Computed values

tetragonal Li4SrSe2I2 in #123, under uniaxial strain of +2% in the [110] direction / PET-OMAD-S (machine-learned potential) / volume 27.6 Å³ per atom
Mo3S4Te2, isolated sheet, uniaxially strained by -0.8% along a shortest lattice vector / DFT (PBE) (remark: doubtful) / ionization potential 4.84 eV
tetragonal Ti3Al (trititanium aluminide) in #139 / DFT (PBE) / density of states within about 0.2 eV of the Fermi level 1.063 states/eV per atom / mean Fermi velocity 2.056 10⁵ m/s
ZrSnSe4, isolated sheet / DFT (PBEsol) / lattice constant a 3.720 Å / lattice constant b 6.682 Å / mean distance to the nearest neighbour 2.684 Å / height between the outermost atoms 3.197 Å / shortest distance from Se to its first shell of neighbours 2.675 Å / longest distance from Se to its first shell of neighbours 2.779 Å
monoclinic YSc3InN5 in #8 / rSCAN / calculated smallest direct gap 1.626 eV
rhombohedral In3Ga3WO12 in #146 / HSE06 hybrid DFT / calculated band gap 3.49 eV
Li2H6SeSO10 in P1 / MACE-MPA-0 (machine-learned potential) / bulk modulus 20 GPa
orthorhombic Sb2SiO5 in #36 / DFT (PBE) / calculated smallest direct gap 2.661 eV
tetragonal SnMgO2 in #129 / PBE+D3 / calculated smallest direct gap 1.809 eV
zinc-blende gallium antimonide, +2% biaxial strain parallel to (001), zero out-of-plane strain / DFT (PBEsol) / lowest optical phonon at the zone centre (negative if imaginary) 210.9 cm⁻¹
monoclinic Ge3Si3N8 in #6 / DFT (PBEsol) / mean electron mass 0.38 electron masses
PtNi3Si4 in Cmc21, +1.6% uniaxial strain along [010] / rSCAN / calculated band gap 0.00 eV
tetragonal Sr2PdTeO6 in #87 / WC / hole mass (harmonic mean over directions) 1.258 m_e
WMo2ReS8 in P3m1, +2.4% biaxial strain in the (0001) plane / PBE+D3(BJ) / volume 17.8 Å³ per atom
Zn2Sc2O5 in P63/mmc / SevenNet-0 (machine-learned potential) / lowest optical phonon at the zone centre (negative if imaginary) 37.78 cm⁻¹
trigonal TiMoN2 in #164 / PET-OMat-S (machine-learned potential) / elastic constant C44 210.7 GPa / Poisson's ratio (Hill average) 0.247 / longitudinal speed of sound in a polycrystal 8.678 km/s / transverse speed of sound in a polycrystal 5.032 km/s / elastic Debye temperature 773.9 K